Formula	Space group	Theory	Result
W₃Se₂S₄	No. 187	r²SCAN+rVV10 shifted to the HSE06 gap	zero-frequency electronic refractive index 3.32; electronic part of the relative permittivity (εel) 11.0; n(589 nm) 4.23; Δn (long-wavelength limit) 0.711; Δn(589 nm) 1.688; photon energy at which the direct absorption coefficient reaches 1 μm⁻¹ 2.07 eV
AlAuMg₂Se₄	No. 121	r²SCAN+rVV10 shifted to the HSE06 gap	zero-frequency electronic refractive index 2.38; electronic part of the relative permittivity (εel) 5.68; n(589 nm) 2.57; Δn (long-wavelength limit) 0.090; Δn(589 nm) 0.115; photon energy at which the direct absorption coefficient reaches 1 μm⁻¹ 2.43 eV
ZrPaCrO₆	No. 163	r²SCAN+U shifted to the HSE06 gap	zero-frequency electronic refractive index 2.18; electronic part of the relative permittivity (εel) 4.76; n(589 nm) 2.24; Δn (long-wavelength limit) 0.200; Δn(589 nm) 0.214; constringence 26
Ta₇BiO₁₉	No. 188	r²SCAN shifted to the HSE06 gap	zero-frequency electronic refractive index 2.23; electronic part of the relative permittivity (εel) 4.99; n(589 nm) 2.30; Δn (long-wavelength limit) 0.050; Δn(589 nm) 0.058; constringence 25
CuKTe	No. 194	r²SCAN+rVV10 shifted to the HSE06 gap	zero-frequency electronic refractive index 2.48; electronic part of the relative permittivity (εel) 6.16; n(589 nm) 2.83; Δn (long-wavelength limit) 0.543; Δn(589 nm) 0.874; photon energy at which the direct absorption coefficient reaches 1 μm⁻¹ 1.77 eV
Pm3AuO6	P-1	r²SCAN shifted to the HSE06 gap	zero-frequency electronic refractive index 2.12; electronic part of the relative permittivity (εel) 4.49; n(589 nm) 2.18; Δn (long-wavelength limit) 0.253; Δn(589 nm) 0.298; constringence 25
Li3Ni(BO3)2	P-1	r²SCAN+U shifted to the HSE06 gap	zero-frequency electronic refractive index 1.83; electronic part of the relative permittivity (εel) 3.34; n(589 nm) 1.94; Δn (long-wavelength limit) 0.290; Δn(589 nm) 0.416; constringence 7.0
monoclinic CsHSO₄	-	r²SCAN shifted to the HSE06 gap	zero-frequency electronic refractive index 1.54; electronic part of the relative permittivity (εel) 2.37; n(589 nm) 1.55; Δn (long-wavelength limit) 0.043; Δn(589 nm) 0.044; constringence 81
Au₂CeK₂Se₄	No. 12	r²SCAN+rVV10 shifted to the HSE06 gap	zero-frequency electronic refractive index 2.85; electronic part of the relative permittivity (εel) 8.11; n(589 nm) 3.19; Δn (long-wavelength limit) 0.423; Δn(589 nm) 0.545; photon energy at which the direct absorption coefficient reaches 1 μm⁻¹ 1.04 eV
Sr(SH)₂·2H₂O	No. 12	r²SCAN+rVV10 shifted to the HSE06 gap	zero-frequency electronic refractive index 1.76; electronic part of the relative permittivity (εel) 3.10; n(589 nm) 1.80; Δn (long-wavelength limit) 0.055; Δn(589 nm) 0.062; constringence 32
VTl₃Cl₇	No. 8	r²SCAN+U+rVV10 shifted to the HSE06 gap	zero-frequency electronic refractive index 2.42; electronic part of the relative permittivity (εel) 5.85; n(589 nm) 1.95; Δn (long-wavelength limit) 0.540; Δn(589 nm) 0.698; photon energy at which the direct absorption coefficient reaches 1 μm⁻¹ 1.33 eV
Ti3ICl7	Cm	r²SCAN+U+rVV10 shifted to the HSE06 gap	zero-frequency electronic refractive index 2.19; electronic part of the relative permittivity (εel) 4.80; n(589 nm) 1.92; Δn (long-wavelength limit) 0.589; Δn(589 nm) 0.742; photon energy at which the direct absorption coefficient reaches 1 μm⁻¹ 1.25 eV